Calculated properties

GFN1-xTB (tight binding) predicts that PbTe [P63/mmc] (-0.8% uniaxial strain along [11-20]) has a wavenumber of the lowest-lying optical phonon at the Brillouin zone centre (negative if imaginary) of 58.48 cm^-1. r²SCAN gives rhombohedral Pb$_3$SnSe$_3$Te [R3m] a formation energy from the elements of -0.56 eV atom⁻¹.